Calculated properties

r2SCAN with a full core hole gives an O atom (neighbours Ga at 1.81 Å (which has 4 O), Zn at 1.96 Å (4 O), Zn at 1.96 Å (4 O); 2.81 Å from the defect) at an O vacancy (charge 0; the missing O was bonded to 1 In, 1 Ga and 2 Zn; nearest metals In at 1.7 Å, Ga at 1.7 Å, Zn at 2.4 Å, Zn at 2.8 Å and In at 3.6 Å) in amorphous InGaZnO$_4$ (a-InGaZnO$_4$) (1 eV broadening, energy scale calibrated to ZnO's measured peak) (remark: such values missed their lab check; a learned potential made the glass) a X-ray absorption peak energy E$_p$ (O K edge, 5th of 5 peaks) of 544.9 eV.